Simulation summary

PET-OMat-S (machine-learned potential) gives AsGaInN in R3m (biaxial ε_∥ = -2%, (11-20) plane) a volume of 19.3 Å³ per atom.
r2SCAN predicts that AsBaCaI in Pmm2 has a calculated smallest direct gap of 1.290 eV.
PBEsol predicts that CdO3Zr in R3c (+1% biaxial (10-10) strain at constant perpendicular cell length) has a hole mass (harmonic mean over directions) of 2.218 m_e and a mean in-plane stress, positive in tension of 3.626 GPa.
PBE gives La2ScTiO6 in P4/mmm (at 3 GPa) a volume of 12.7 Å³ per atom.